Simulation summary

According to r2SCAN, In2AuIr2La5 (P4/mbm, no. 127) has a width of hyperbolic range of 0.00 eV and a mean interband ε2 from 800 to 2500 nm of 43. According to r2SCAN, Ni6BaP2 (P4/mmm, no. 123) has a width of hyperbolic range of 0.00 eV and a mean interband ε2 from 800 to 2500 nm of 40. According to r2SCAN, Al2Cu15La2 (R-3m, no. 166) has a width of hyperbolic range of 0.00 eV and a mean interband ε2 from 800 to 2500 nm of 58. At the r2SCAN level, Ga2Ag4Mg3 (C2/m, no. 12) shows a width of hyperbolic range of 0.00 eV and a mean interband ε2 from 800 to 2500 nm of 47. At the r2SCAN level, PtPdY (Cmcm, no. 63) shows a width of hyperbolic range of 0.00 eV and a mean interband ε2 from 800 to 2500 nm of 31. According to r2SCAN, Al2Ga2Mg7 (P-1, no. 2) has a width of hyperbolic range of 0.00 eV and a mean interband ε2 from 800 to 2500 nm of 65. According to r2SCAN, Mg4Ni (I4/m) has a width of hyperbolic range of 0.00 eV and a mean interband ε2 from 800 to 2500 nm of 47. According to r2SCAN, Mg2Ge (P4/nmm) has a width of hyperbolic range of 0.14 eV and a mean interband ε2 from 800 to 2500 nm of 2.6. At the r2SCAN level, Hf2ZrMn (P4/mmm) shows a width of hyperbolic range of 0.00 eV and a mean interband ε2 from 800 to 2500 nm of 50. At the r2SCAN level, Pd4Ca2As3P (P-4m2, no. 115) shows a width of hyperbolic range of 0.00 eV and a mean interband ε2 from 800 to 2500 nm of 39. According to r2SCAN, ThCr2Si2-type Ni2SmAs2 has a width of hyperbolic range of 0.00 eV and a mean interband ε2 from 800 to 2500 nm of 31. According to r2SCAN, FeV5 (Cmmm, no. 65) has a width of hyperbolic range of 0.00 eV and a mean interband ε2 from 800 to 2500 nm of 48. At the r2SCAN level, AlCu2La2 (C2/c, no. 15) shows a width of hyperbolic range of 0.00 eV and a mean interband ε2 from 800 to 2500 nm of 47. According to r2SCAN, Rh5Sb (Cmmm) has a width of hyperbolic range of 0.00 eV and a mean interband ε2 from 800 to 2500 nm of 75. At the r2SCAN level, Sr3Ni4Zn2 (C2/m) shows a width of hyperbolic range of 0.00 eV and a mean interband ε2 from 800 to 2500 nm of 28. At the r2SCAN level, Ni6B2As (Immm) shows a width of hyperbolic range of 0.00 eV and a mean interband ε2 from 800 to 2500 nm of 47. According to r2SCAN+rVV10, La5GeTe4 (I4/m) has a width of hyperbolic range of 0.00 eV and a mean interband ε2 from 800 to 2500 nm of 2.5. According to r2SCAN, Zn2AuNi (P4/mmm, no. 123) has a width of hyperbolic range of 0.00 eV and a mean interband ε2 from 800 to 2500 nm of 14. At the r2SCAN level, GaAg2MgSr (Imm2, no. 44) shows a width of hyperbolic range of 0.00 eV and a mean interband ε2 from 800 to 2500 nm of 29. According to r2SCAN, In3PtMg6 (Pnnm, no. 58) has a width of hyperbolic range of 0.00 eV and a mean interband ε2 from 800 to 2500 nm of 71. At the r2SCAN level, Ga3Pt4ScLa2 (P-4m2, no. 115) shows a width of hyperbolic range of 0.00 eV and a mean interband ε2 from 800 to 2500 nm of 40. At the r2SCAN level, Nb2CP (P6_3/mmc, no. 194) shows a width of hyperbolic range of 0.00 eV and a mean interband ε2 from 800 to 2500 nm of 35. According to r2SCAN, InZn3Ag4Ca2 (P-4m2, no. 115) has a width of hyperbolic range of 0.00 eV and a mean interband ε2 from 800 to 2500 nm of 43. At the r2SCAN level, AlPt4Sr2Ge3 (P-4m2, no. 115) shows a width of hyperbolic range of 0.00 eV and a mean interband ε2 from 800 to 2500 nm of 38. According to r2SCAN, Ag2CaAs2 (I4/mmm, no. 139) has a width of hyperbolic range of 0.00 eV and a mean interband ε2 from 800 to 2500 nm of 19. According to r2SCAN, Zn2RhCa8 (C2/m, no. 12) has a width of hyperbolic range of 0.00 eV and a mean interband ε2 from 800 to 2500 nm of 30. According to r2SCAN, AuPdBaGe2 (P4/nmm, no. 129) has a width of hyperbolic range of 0.00 eV and a mean interband ε2 from 800 to 2500 nm of 32. At the r2SCAN level, AlPd4Sr2Ge3 (P-4m2, no. 115) shows a width of hyperbolic range of 0.00 eV and a mean interband ε2 from 800 to 2500 nm of 37. At the r2SCAN level, GaZn6AuBa2 (C2/m, no. 12) shows a width of hyperbolic range of 0.00 eV and a mean interband ε2 from 800 to 2500 nm of 41. According to r2SCAN+rVV10, YLaAs (I4/mmm, no. 139) has a width of hyperbolic range of 0.00 eV and a mean interband ε2 from 800 to 2500 nm of 25. At the r2SCAN level, Pt2MgLa (R-3m, no. 166) shows a width of hyperbolic range of 0.00 eV and a mean interband ε2 from 800 to 2500 nm of 30. According to r2SCAN, RuHfSc4 (P4/mmm, no. 123) has a width of hyperbolic range of 0.00 eV and a mean interband ε2 from 800 to 2500 nm of 41.